r2SCAN gives Ag2MgHfO4 (space group Pnnm) a volume per atom of 13.6 Å^3/atom.